Task: estimate the GGA-PBEsol result for Lu substituting for Sr in SrWO4 (C2/c) (1 in 4) (remark: doubtful: the cell isn't fully relaxed).
Answer: energy of substitution 1.00 eV

Q: What does GAM give for the point defect Ca_Mg (4-fold site) in Mg6YAg4 (P-6m2) (sublattice concentration 1/18) (remark: doubtful: it includes the strain energy of another functional's geometry)?
A: The energy of substitution is 0.19 eV.